Simulation summary

TiNb3Co2Si4 [No. 5]
functional: HSE06
density of states within about 0.2 eV of the Fermi energy: 0.510 states/eV per atom

Sr2TiMoO6 [Fm-3m]
functional: PBEsol
density of states within about 0.2 eV of the Fermi energy: 0.315 states/eV per atom
GH: 103.0 GPa
Hill-averaged Young's modulus: 262.1 GPa
C11: 366.4 GPa
C12: 104.5 GPa
C44: 87.70 GPa

LiCuAg3Zn4 [Imm2], +1.5% biaxial strain in the (010) plane
functional: r2SCAN
density of states within about 0.2 eV of the Fermi energy: 0.255 states/eV per atom
energy difference ΔE with respect to the unstrained lattice: 3.297 meV atom⁻¹
average of the two in-plane principal stresses (tension taken as positive): 2.423 GPa

K2N2Cl [No. 12], +0.75% uniaxial strain along [100]
functional: v2-sregTM
density of states within about 0.2 eV of the Fermi energy: 0.530 states/eV per atom

SrMgAg5 [No. 119]
functional: HSE06
density of states within about 0.2 eV of the Fermi energy: 0.362 states/eV per atom
GH: 19.30 GPa
Hill-averaged Young's modulus: 51.97 GPa
C11: 78.63 GPa
C12: 57.70 GPa
C13: 32.94 GPa

Mo5W4 [P-3m1]
functional: OFR2
density of states within about 0.2 eV of the Fermi energy: 0.517 states/eV per atom

Ba2IrO4 [I4/mmm], +1% biaxial strain in the (001) plane
functional: MN15-L
density of states within about 0.2 eV of the Fermi energy: 0.518 states/eV per atom

Pb2SnZnTe4 [No. 123], at 2 GPa
functional: vdW-DF-C09
density of states within about 0.2 eV of the Fermi energy: 0.195 states/eV per atom

Pb5C2Ge3 [No. 160]
functional: PBEsol
density of states within about 0.2 eV of the Fermi energy: 0.239 states/eV per atom

YbPd2 [No. 227]
functional: v2-sregTM
density of states within about 0.2 eV of the Fermi energy: 0.611 states/eV per atom

Fe4CoIn2 [No. 166]
functional: PBEsol+SOC
density of states within about 0.2 eV of the Fermi energy: 0.662 states/eV per atom
largest single-site spin moment (m_max): 2.421 μ_B
largest single-atom μ_orb (magnitude): 0.059 μ_B

SnTi3C2Se2 [No. 156]
functional: r2SCAN
density of states within about 0.2 eV of the Fermi energy: 0.372 states/eV per atom

LaNiBi2 [No. 129], on the lattice of LaNiSb2
functional: MS2
density of states within about 0.2 eV of the Fermi energy: 0.626 states/eV per atom

Ba2Zn2GeSn [No. 187], +3% uniaxial strain along [0001]
functional: r2SCAN
density of states within about 0.2 eV of the Fermi energy: 0.261 states/eV per atom
uniaxial normal stress (compression negative): 1.750 GPa

Pd5Cu3 [No. 123]
functional: LDA
density of states within about 0.2 eV of the Fermi energy: 1.142 states/eV per atom

MnNi7 [No. 187]
functional: PBEsol+SOC
density of states within about 0.2 eV of the Fermi energy: 1.452 states/eV per atom
largest single-site spin moment (m_max): 3.165 μ_B
largest single-atom μ_orb (magnitude): 0.062 μ_B